DFT results

| crystal | system | functional | remark | adsorption free energy in the harmonic approximation at 200 °C and 10 Pa [eV] | adsorption free energy in the harmonic approximation at 300 °C and 10 Pa [eV] | adsorption free energy in the harmonic approximation at 400 °C and 10 Pa [eV] |
|---|---|---|---|---|---|---|
| CH<sub>3</sub>OH on the Al-terminated (110) surface of D0₂₃ ZrAl<sub>3</sub> | - | RPBE//rev-vdW-DF2 | the same calculation in rev-vdW-DF2 missed its lab check on binding energies | 0.84 | 1.08 | 1.31 |
| N<sub>2</sub>H<sub>4</sub>/Ir(100) | - | optB88-vdW//rev-vdW-DF2 | the same calculation in rev-vdW-DF2 missed its lab check on binding energies | -0.57 | -0.31 | -0.05 |
| adsorbed AlH(N(CH<sub>3</sub>)<sub>2</sub>)2 on NiAl(100) with Al termination | - | optB88-vdW//rev-vdW-DF2 | the same calculation in rev-vdW-DF2 missed its lab check on binding energies | -1.96 | -1.64 | -1.32 |
| Al(C2H5)2(hfac) adsorbed on Al/Cu-terminated η2-CuAl(001) (axes b < c < a) | hfac: hexafluoroacetylacetonate | r2SCAN+rVV10//rev-vdW-DF2 | the same calculation in rev-vdW-DF2 missed its lab check on binding energies | -1.54 | -1.21 | -0.88 |
| CH3N(CH3)CH2CHCH2 adsorbed on Al-terminated Ni2Al3(10-11) | - | r2SCAN+rVV10//rev-vdW-DF2 | the same calculation in rev-vdW-DF2 missed its lab check on binding energies | -1.27 | -0.95 | -0.64 |
| Al(CH<sub>3</sub>)<sub>3</sub>/Pt(111) | - | RPBE//rev-vdW-DF2 | the same calculation in rev-vdW-DF2 missed its lab check on binding energies; a bond is so stretched that an adsorbate may be little more than its pieces | 0.14 | 0.43 | 0.72 |
| CH2CNH adsorbed on Ni/Si-terminated NiSi(010) (axes b < a < c) | - | RPBE//rev-vdW-DF2 | the same calculation in rev-vdW-DF2 missed its lab check on binding energies | -0.48 | -0.19 | 0.09 |
| CH<sub>3</sub>/RuAl(110) with mixed Al/Ru termination | - | rev-vdW-DF2 | this method missed its lab check on binding energies | -0.99 | -0.74 | -0.50 |